triclinic Ga2ZnSTeSe2 in P1 by DFT-r2SCAN -> volume 25.0 Å³ per atom
RhScAl2S6 in R-3 by DFT-HSE06 (remark: doubtful) -> hole mass (harmonic mean over directions) 1.289 m_e
VCrPt$_{4}$ in Pmmm, -3% uniaxial strain along [010] by DFT-r2SCAN (remark: doubtful) -> volume 14.5 Å³ per atom
Be$_{3}$HgS$_{3}$Se in P3m1 by DFT-PBEsol (remark: doubtful) -> static dielectric constant 10.2